With r²SCAN, we obtain for Ti4Ir3 (I4/mmm) a signed spin polarisation of the current (majority +, minority −) of -4 %, a smallest principal value of the plasma frequency tensor of 2.62 eV, a largest principal plasma frequency of 3.54 eV, a ρ_0λ of 15.6 10⁻¹⁶ Ω m², a minimum ρλ over the transport axes of 13.3 10⁻¹⁶ Ω m² and a ρ × λ (worst-case axis) of 23.8 10⁻¹⁶ Ω m². Calculations on Pt2InTe3 (P-3m1) with r2SCAN+rVV10 yield a signed spin polarisation of the current (majority +, minority −) of 0.00 %, an RMS Fermi velocity v_F,rms of 5.65 10⁵ m/s, a smallest principal value of the plasma frequency tensor of 2.46 eV, a ρ_0λ of 33.8 10⁻¹⁶ Ω m², a minimum ρλ over the transport axes of 29.1 10⁻¹⁶ Ω m² and a ρ × λ (worst-case axis) of 50.1 10⁻¹⁶ Ω m². Calculations on MoPd3 (R-3m) with r²SCAN yield a signed spin polarisation of the current (majority +, minority −) of 0.00 %, a smallest principal value of the plasma frequency tensor of 4.91 eV, a largest principal plasma frequency of 7.26 eV, a ρ_0λ of 6.5 10⁻¹⁶ Ω m², a minimum ρλ over the transport axes of 5.2 10⁻¹⁶ Ω m² and a ρ × λ (worst-case axis) of 12.5 10⁻¹⁶ Ω m². Calculations on Ni3Bi2Se2 (C2/m) with r2SCAN+rVV10 yield a signed spin polarisation of the current (majority +, minority −) of 0.00 %, an RMS Fermi velocity v_F,rms of 5.52 10⁵ m/s, a smallest principal value of the plasma frequency tensor of 3.12 eV, a ρ_0λ of 22.7 10⁻¹⁶ Ω m², a minimum ρλ over the transport axes of 18.2 10⁻¹⁶ Ω m² and a ρ × λ (worst-case axis) of 30.6 10⁻¹⁶ Ω m². Calculations on MgAuSb (F-43m) with r²SCAN yield a signed spin polarisation of the current (majority +, minority −) of 0.00 %, a smallest principal value of the plasma frequency tensor of 2.58 eV, a largest principal plasma frequency of 2.58 eV, a ρ_0λ of 51.8 10⁻¹⁶ Ω m², a minimum ρλ over the transport axes of 51.8 10⁻¹⁶ Ω m² and a ρ × λ (worst-case axis) of 51.8 10⁻¹⁶ Ω m². With r²SCAN, we obtain for rock-salt vanadium carbide (Fm-3m) a signed spin polarisation of the current (majority +, minority −) of 0.00 %, a smallest principal value of the plasma frequency tensor of 6.31 eV, a largest principal plasma frequency of 6.31 eV, a ρ_0λ of 6.4 10⁻¹⁶ Ω m², a minimum ρλ over the transport axes of 6.4 10⁻¹⁶ Ω m² and a ρ × λ (worst-case axis) of 6.4 10⁻¹⁶ Ω m². Calculations on Sc2Nb (C2/m) with r²SCAN yield a signed spin polarisation of the current (majority +, minority −) of 0.00 %, a smallest principal value of the plasma frequency tensor of 1.90 eV, a largest principal plasma frequency of 3.21 eV, a ρ_0λ of 21.3 10⁻¹⁶ Ω m², a minimum ρλ over the transport axes of 12.7 10⁻¹⁶ Ω m² and a ρ × λ (worst-case axis) of 36.3 10⁻¹⁶ Ω m². Calculations on Y3N2 (R-3m) with r²SCAN yield a signed spin polarisation of the current (majority +, minority −) of 0.00 %, a smallest principal value of the plasma frequency tensor of 1.45 eV, a largest principal plasma frequency of 3.38 eV, a ρ_0λ of 22.0 10⁻¹⁶ Ω m², a minimum ρλ over the transport axes of 16.0 10⁻¹⁶ Ω m² and a ρ × λ (worst-case axis) of 91.8 10⁻¹⁶ Ω m². With r²SCAN, we obtain for Fe2GeSi (P4/mmm) a signed spin polarisation of the current (majority +, minority −) of 0.00 %, a smallest principal value of the plasma frequency tensor of 3.68 eV, a largest principal plasma frequency of 3.79 eV, a ρ_0λ of 27.6 10⁻¹⁶ Ω m², a minimum ρλ over the transport axes of 27.3 10⁻¹⁶ Ω m² and a ρ × λ (worst-case axis) of 28.4 10⁻¹⁶ Ω m². Calculations on CsBa2Bi2O7 (I4mm) with r²SCAN yield a signed spin polarisation of the current (majority +, minority −) of 0.00 %, a smallest principal value of the plasma frequency tensor of 0.04 eV, a largest principal plasma frequency of 2.94 eV, a ρ_0λ of 64.8 10⁻¹⁶ Ω m², a minimum ρλ over the transport axes of 43.2 10⁻¹⁶ Ω m² and an RMS Fermi velocity v_F,rms of 5.80 10⁵ m/s. Calculations on Pd5Ge (C2/m) with r²SCAN yield a signed spin polarisation of the current (majority +, minority −) of 0.00 %, a smallest principal value of the plasma frequency tensor of 3.36 eV, a largest principal plasma frequency of 3.85 eV, a ρ_0λ of 16.0 10⁻¹⁶ Ω m², a minimum ρλ over the transport axes of 14.7 10⁻¹⁶ Ω m² and a ρ × λ (worst-case axis) of 17.4 10⁻¹⁶ Ω m². Calculations on SrCaAl4 (F-43m) with r²SCAN yield a signed spin polarisation of the current (majority +, minority −) of 0.00 %, a smallest principal value of the plasma frequency tensor of 5.62 eV, a largest principal plasma frequency of 5.62 eV, a ρ_0λ of 12.7 10⁻¹⁶ Ω m², a minimum ρλ over the transport axes of 12.7 10⁻¹⁶ Ω m² and a ρ × λ (worst-case axis) of 12.7 10⁻¹⁶ Ω m².